Pt$_2$In$_3$ [#164], Ag$_{\mathrm{Pt}}$ defect, 8.33% Ag by HSE06 hybrid DFT -> density of states within about 0.4 eV of the Fermi level 0.214 states/eV per atom
scheelite-type strontium molybdate [#88] by HSE06 hybrid DFT -> calculated band gap 5.40 eV
Ti$_4$CoZn$_3$ (110) [#123], 10.7 Å film by HSEsol (remark: doubtful: it includes the strain energy of another functional's geometry) -> surface energy 1.34 J/m²
MgLa$_2$SiO$_6$ (100) [#87], 10.7 Å film by HSE06 hybrid DFT -> calculated smallest direct gap 5.312 eV
NbRh [#123], Pt$_{\mathrm{Rh}}$ defect, 1 in 16 by GGA-PBEsol -> density of states within about 0.4 eV of the Fermi level 0.843 states/eV per atom
monoclinic wolframite scandium orthoniobate, substitutional sodium on the scandium site, substituted fraction x = 1/4 by TASK -> net spin moment of the cell 2 μB, largest spin moment on one atom 0.724 μB
CoCu$_2$Al$_4$ (110) [#12], 7.9 Å film by r2SCAN+rVV10 -> surface energy 1.45 J/m²
Sn3Se4 [C2/m], (110) surface, 7.6 Å film by HSE06 hybrid DFT -> calculated smallest direct gap 1.121 eV
Hf$_3$Nb$_3$CoSb$_2$ [#189] by GGA-PBEsol -> elastic Debye temperature 322.7 K
PdCoO$_2$ delafossite, Cu$_{\mathrm{Pd}}$ defect, 1 in 7 by GGA-PBEsol -> substitution energy 0.09 eV
Ni$_2$Si (dinickel silicide), thin (100)-oriented layer, about 8 Å thick, with Co for the outermost Ni by HISS -> calculated band gap 0.00 eV
CrB-type scandium monosilicide (100), 5.9 Å film by GGA-PBEsol -> surface energy 2.03 J/m²
HfTaC2 [P4/nmm] by r2SCAN-L -> density of states within about 0.2 eV of the Fermi level 0.269 states/eV per atom
Zr$_2$TaMoC$_4$ (11-20) [#160], 8.0 Å film by HISS -> density of states within about 0.2 eV of the Fermi level 0.197 states/eV per atom
CoPt$_4$Ni$_3$ [#12], Ni$_{\mathrm{Pt}}^{×}$ defect (next to 6 Ni and 6 Pt), 24-atom cell, from the pure elements by GGA-PBEsol -> formation energy 0.17 eV
InGa$_2$Al$_4$N$_7$ [#160] by DSH -> calculated widest gap near the Fermi level 3.068 eV, calculated gap between filled and empty levels 3.068 eV
Nb3Te4 [P63/m], Au substituting for Nb, 1 in 12 by GGA-PBEsol -> density of states within about 0.4 eV of the Fermi level 0.452 states/eV per atom
W [Im-3m], Ta substituting for W, 1 in 32 by r2SCAN+rVV10 -> substitution energy -0.55 eV
AlSiCN [P3m1] by PET-OMat-S (machine-learned potential) -> volume 10.6 Å³ per atom
Mn$_3$Ga$_4$ (0001) [#166], 19.5 Å film by GGA-PBEsol -> density of states within about 0.2 eV of the Fermi level 0.573 states/eV per atom, spin polarisation near the Fermi level -46.69 %, largest spin moment on one atom 2.700 μB
KSbP$_2$O$_8$ [#148], N$_{\mathrm{O}}$ defect (4-fold site), 1 in 32 by HSE06 hybrid DFT (remark: doubtful) -> calculated widest gap near the Fermi level 2.095 eV
SrZn11 [I41/amd], Au substituting for Zn (site 1 of 3), 1 in 22 by GGA-PBEsol -> density of states within about 0.4 eV of the Fermi level 0.206 states/eV per atom
ordered AlAs$_{0.5}$Sb$_{0.5}$ [#166] by GGA-PBEsol -> density of states within about 0.4 eV of the Fermi level 0.359 states/eV per atom
Sr$_2$Ca (110) [#139], 14.5 Å film by r2SCAN meta-GGA -> work function 2.59 eV